Task: estimate the r2SCAN+rVV10 result for AgIn2SbBr6 (Fm-3m).
Answer: hole mass in the heaviest direction 0.38 mₑ, holes' distance to the next band at their edge 1.24 eV, electrons' least distance to the next band, among the states near their edge 1.01 eV, holes' least distance to the next band, among the states near their edge 1.14 eV, greatest mass of either carrier in any direction 0.38 mₑ and greater of the two carriers' density-of-states masses 0.96 mₑ

Q: What does r2SCAN+rVV10 give for Pb2Rh (I4/mcm)?
A: The magnetic moment is 0.00 μB per atom.

Task: estimate the a learned potential, harmonic, on a structure that the potential relaxed and DFT didn't result for ordered K0.5Na0.5AlSi3O8 (Cm).
Answer: lowest optical phonon at Γ (negative if imaginary) by a learned potential 61 cm⁻¹, highest phonon at Γ without the LO shift by a learned potential 1193 cm⁻¹, lowest phonon among the waves that double the cell (negative if imaginary) by a learned potential 30 cm⁻¹, most imaginary phonon (negative, or 0 if there is none) by a learned potential 0 cm⁻¹, top of the phonon spectrum by a learned potential 1254 cm⁻¹ and mean phonon frequency by a learned potential 517 cm⁻¹

Task: estimate the DFT (r2SCAN) result for ordered NaAsSe0.5S1.5 (P1).
Answer: formation energy -0.69 eV per atom

Task: estimate the DFT (r2SCAN) result for BBeLi4Pt4 (P4/m) (remark: relaxed again into space group P4/m).
Answer: phonon-limited resistivity at 300 K along the best direction in r2SCAN 6.44 μΩ cm, ratio of the highest to the lowest resistivity by direction in r2SCAN 2.01, phonon-limited resistivity at 77 K by Ziman's formula in r2SCAN 1.47 μΩ cm, rise of the phonon-limited resistivity with temperature at 300 K 0.406 % per K, Drude lifetime of the electrons at 300 K in r2SCAN 42.8 fs and plasma energy in r2SCAN 3.44 eV

Q: What does DFT (PBEsol) give for Ge6Rh4Sr (P-6m2)?
A: The volume is 16.5 Å³ per atom.

Task: estimate the DFT (r2SCAN) result for Al5Ba5Pb (P-6m2).
Answer: formation energy -0.44 eV per atom

Task: estimate the DFT (r2SCAN) result for PtInAl (F-43m).
Answer: volume 19.6 Å³ per atom

Task: estimate the DFT (r2SCAN) result for La3Sb (Cmcm).
Answer: density 6.34 g/cm³, cohesive energy 4.34 eV/atom and states at Fermi level 0.919 per eV per atom

Q: What does r2SCAN+rVV10 give for Ba2H2KN (R-3m)?
A: The calculated least direct gap is 2.00 eV.

Q: What does r2SCAN+D4 give for I2Te2Zn3 (P-4m2)?
A: The magnetic moment is 0.00 μB per atom.

Q: What does r2SCAN, static, by perturbation theory give for P2S4Se2Ti (Fdd2)?
A: The powder-averaged static d is 36.52 pm/V and the largest static d for like polarisations is 61.77 pm/V.